Simulation summary

Within DFT (LDA), rhombohedral Ag<sub>2</sub>BaPb (space group R-3m) is found to have a density of states N(E) averaged over approximately E<sub>F</sub> ± 0.2 eV of 0.315 states/eV per atom and a mean magnitude of the group velocity on the Fermi surface of 6.670 10⁵ m/s.

AuGaTe2 (space group R-3m) was studied in DFT-PBE, where its density of states N(E) averaged over approximately E<sub>F</sub> ± 0.2 eV equals 0.520 states/eV per atom and its mean magnitude of the group velocity on the Fermi surface equals 8.261 10⁵ m/s.

Within DFT (r2SCAN), orthorhombic Ag<sub>3</sub>Cu<sub>3</sub>Sn<sub>2</sub> (space group Pmm2) (+2% biaxial (001) strain at constant perpendicular cell length) is found to have a density of states N(E) averaged over approximately E<sub>F</sub> ± 0.2 eV of 0.262 states/eV per atom and a direction-averaged in-plane stress σ<sub>ip</sub> (positive for tension) of 3.684 GPa.

Within DFT-PBE, tetragonal Al<sub>2</sub>CoRu (space group P4/mmm) is found to have a density of states N(E) averaged over approximately E<sub>F</sub> ± 0.2 eV of 0.564 states/eV per atom and a mean magnitude of the group velocity on the Fermi surface of 4.241 10⁵ m/s.

tetragonal HfPtTaZn (space group P4mm) was studied in DFT (r2SCAN), where its density of states N(E) averaged over approximately E<sub>F</sub> ± 0.2 eV equals 0.808 states/eV per atom and its mean magnitude of the group velocity on the Fermi surface equals 4.122 10⁵ m/s.

Within DFT-PBEsol, cubic Au<sub>2</sub>MnSn (space group Fm-3m) is found to have a density of states N(E) averaged over approximately E<sub>F</sub> ± 0.2 eV of 0.314 states/eV per atom, a mean magnitude of the group velocity on the Fermi surface of 7.837 10⁵ m/s, a degree of spin polarisation around E<sub>F</sub> of -36.80 % and a largest atomic spin magnetic moment of 3.898 μB.

Within DFT (r2SCAN), orthorhombic CGeSiSn (space group Pmm2) is found to have a density of states N(E) averaged over approximately E<sub>F</sub> ± 0.2 eV of 0.344 states/eV per atom and a mean magnitude of the group velocity on the Fermi surface of 7.539 10⁵ m/s.

In (space group Im-3m) (-2% uniaxial strain along [111]) was studied in DFT-PBEsol, where its density of states N(E) averaged over approximately E<sub>F</sub> ± 0.2 eV equals 0.453 states/eV per atom, its mean magnitude of the group velocity on the Fermi surface equals 15.32 10⁵ m/s, its elastic strain energy equals 0.777 meV/atom and its longitudinal stress in uniaxial tension (+) or compression (−) equals -0.578 GPa.

tetragonal O<sub>4</sub>TiV (space group I-4m2) (+2.25% biaxial (110) strain at constant perpendicular cell length) was studied in DFT-PBE, where its density of states N(E) averaged over approximately E<sub>F</sub> ± 0.2 eV equals 0.541 states/eV per atom, its degree of spin polarisation around E<sub>F</sub> equals 97.65 % and its largest atomic spin magnetic moment equals 0.985 μB.

Within DFT-PBEsol, trigonal CSi<sub>5</sub> (space group P3m1) is found to have a density of states N(E) averaged over approximately E<sub>F</sub> ± 0.2 eV of 0.131 states/eV per atom.

orthorhombic Au<sub>2</sub>P<sub>2</sub>Si (space group Cmcm) was studied in DFT (LDA), where its density of states N(E) averaged over approximately E<sub>F</sub> ± 0.2 eV equals 0.308 states/eV per atom.

orthorhombic Ag<sub>2</sub>Au<sub>2</sub>OSe (space group Amm2) was studied in DFT-PBE, where its density of states N(E) averaged over approximately E<sub>F</sub> ± 0.2 eV equals 0.085 states/eV per atom.

Within rSCAN, tetragonal CNNbTi (space group P4/mmm) is found to have a density of states N(E) averaged over approximately E<sub>F</sub> ± 0.2 eV of 0.367 states/eV per atom and a mean magnitude of the group velocity on the Fermi surface of 7.490 10⁵ m/s.

Within DFT-PBE, alpha-tungsten carbide is found to have a density of states N(E) averaged over approximately E<sub>F</sub> ± 0.2 eV of 0.144 states/eV per atom.

cubic HgNb<sub>6</sub>Sn (space group Pm-3) was studied in revPBE (remark: doubtful: the k-mesh, or the interpolation on it, may be too coarse), where its density of states N(E) averaged over approximately E<sub>F</sub> ± 0.2 eV equals 1.543 states/eV per atom.

Within DFT-PBE, hexagonal CdN<sub>2</sub>Si (space group P-6m2) (in the ZnSiN<sub>2</sub> lattice) is found to have a density of states N(E) averaged over approximately E<sub>F</sub> ± 0.2 eV of 0.413 states/eV per atom and a mean magnitude of the group velocity on the Fermi surface of 3.916 10⁵ m/s.

Within DFT (r2SCAN), hexagonal ordered Hf<sub>0.5</sub>Ti<sub>0.5</sub>B<sub>2</sub> (space group P6/mmm) (uniaxial strain ε = +3.6% along [0001]) is found to have a density of states N(E) averaged over approximately E<sub>F</sub> ± 0.2 eV of 0.112 states/eV per atom, an elastic strain energy of 14.63 meV/atom and a longitudinal stress in uniaxial tension (+) or compression (−) of 14.24 GPa.

Within LDA (VWN), hexagonal PbPd<sub>4</sub>Zn (space group P-6m2) is found to have a density of states N(E) averaged over approximately E<sub>F</sub> ± 0.2 eV of 0.395 states/eV per atom.

Within DFT-PBE, B2 AuLu (under biaxial strain of -1% in the (111) plane) is found to have a density of states N(E) averaged over approximately E<sub>F</sub> ± 0.2 eV of 0.488 states/eV per atom, a mean magnitude of the group velocity on the Fermi surface of 7.221 10⁵ m/s, an elastic strain energy of 2.077 meV/atom and a direction-averaged in-plane stress σ<sub>ip</sub> (positive for tension) of -1.495 GPa.

β-AuTi<sub>3</sub> was studied in DFT (r2SCAN), where its density of states N(E) averaged over approximately E<sub>F</sub> ± 0.2 eV equals 0.897 states/eV per atom.

Within DFT (r2SCAN), hexagonal molybdenum phosphide (uniaxial strain ε = +1.2% along [11-20]) is found to have a density of states N(E) averaged over approximately E<sub>F</sub> ± 0.2 eV of 0.391 states/eV per atom and a mean magnitude of the group velocity on the Fermi surface of 6.133 10⁵ m/s.

Within LAK, SiGe (space group I-4m2) is found to have a density of states N(E) averaged over approximately E<sub>F</sub> ± 0.2 eV of 0.332 states/eV per atom and a mean magnitude of the group velocity on the Fermi surface of 13.86 10⁵ m/s.

Within DFT-PBEsol, orthorhombic CrN<sub>2</sub>Ta (space group Imm2) is found to have a density of states N(E) averaged over approximately E<sub>F</sub> ± 0.2 eV of 0.550 states/eV per atom and a mean magnitude of the group velocity on the Fermi surface of 2.752 10⁵ m/s.

tetragonal CaSm (space group P4/mmm) was studied in DFT-PBEsol, where its density of states N(E) averaged over approximately E<sub>F</sub> ± 0.2 eV equals 5.206 states/eV per atom, its mean magnitude of the group velocity on the Fermi surface equals 0.801 10⁵ m/s, its degree of spin polarisation around E<sub>F</sub> equals 82.47 % and its largest atomic spin magnetic moment equals 5.695 μB.